DFT results

According to r²SCAN, a vacancy on the Ga sublattice next to a Si atom occupying a Ga lattice site (V_Ga–Si_Ga) in gallium mononitride (charge 0, C1 symmetry, local vibrational mode: the 3rd highest of 7, mainly a stretch of N-Si) (remark: the ground state's spin is unsure; may lie within the host's longitudinal optical band) has a harmonic vibrational frequency shift on substituting ³⁰Si for the defect's ²⁸Si of -3.4 cm-1.